DFT results

r2SCAN meta-GGA gives ordered Na0.5Cs0.5LaTe2 (space group P2/m) (using the NaLa2TlTe4 cell parameters) a lowest optical-branch frequency at the BZ center (negative for an imaginary mode) of 36.87 1/cm.
HSE06 hybrid DFT predicts that Ba2CaPbSe4 (space group P2/m) (using the Ba2CaPbTe4 cell parameters) has a calculated bandgap energy of 2.77 eV.
HSE06 hybrid DFT gives ordered NbNiSi0.5Ge0.5 (space group Imma) a formation energy from the elements of -0.63 eV per atom.
r2SCAN meta-GGA predicts that La2Pt4ZnAg3 (space group C222) has a unit cell dimension a of 5.654 Å, a lattice parameter b of 12.84 Å, a lattice parameter c of 5.640 Å, a density ρ of 11.74 g/cm3, an average nearest-neighbour interatomic distance of 2.759 Å and a shortest Zn nearest-neighbour distance of 2.643 Å.
GGA-PBEsol gives TiNbGe (space group I4/mmm) an elastic tensor component C33 of 319.5 GPa, an elastic tensor component C44 of 57.95 GPa and a Poisson's ratio (Hill) of 0.378.
HSE06 hybrid DFT gives Cd2In2O5 (space group R3m) a conduction-band effective mass of 0.20 m_0.
CHGNet 0.3.0 (machine-learned potential) predicts that W2AuPd3 (space group Pmm2) (+2.4% axial strain in the [001] direction) has an atomic volume of 15.8 Å^3/atom.
r2SCAN meta-GGA predicts that Tl2H2I3Br (space group Fmm2) (+1% biaxial strain in the (001) plane, other dimensions held) (remark: doubtful: the cell may not be fully relaxed; without LO-TO splitting) has a maximum zone-center phonon frequency (no LO-TO splitting) of 1287 1/cm.
vdW-DF2 gives ordered Hg0.25Zn0.75Se0.25Te0.75 (space group R3m) (remark: without LO-TO splitting) a maximum zone-center phonon frequency (no LO-TO splitting) of 185 1/cm.
PBEsol+DMFT predicts that ZrVSn (space group P4/nmm) has a largest lasting magnetic moment of any d shell in the paramagnetic regime of 0.285 Bohr magnetons, a largest instantaneous d-shell magnetic moment of 1.945 Bohr magnetons and a quasiparticle mass enhancement of 1.276.
r2SCAN meta-GGA predicts that ordered Hg0.25Cd0.25Zn0.5Se (space group Pmm2) has a density ρ of 6.112 g/cm3, an average nearest-neighbour interatomic distance of 2.537 Å, a unit cell dimension a of 4.151 Å, a lattice parameter b of 4.155 Å, a lattice parameter c of 11.96 Å and a ⟨dNN⟩ (Hg site, 4-fold coordination) of 2.659 Å.
DSH predicts that InGa2P3 (space group Cmc21) ((100) in-plane biaxial strain of +1.2%) has a calculated lowest direct bandgap of 2.095 eV.
r2SCAN meta-GGA predicts that Cs2KTlF4 (space group Cm) has an atomic volume of 24.7 Å^3/atom.
r2SCAN+D3(BJ) gives CaGa2Bi2O7 (space group R32) (remark: doubtful: it includes the strain energy of another functional's geometry) a formation energy from the elements of -1.93 eV per atom.
GGA-PBEsol gives ordered Zr0.5Ti0.5PtSi (space group P-4m2) ((100) in-plane biaxial strain of -2.4%) an atomic volume of 17.2 Å^3/atom.
r2SCAN meta-GGA predicts that CsSrCO3F (space group P-6m2) (+0.75% biaxial strain in the (11-20) plane) has an out-of-plane strain normal to (11-20) of -0.533 %.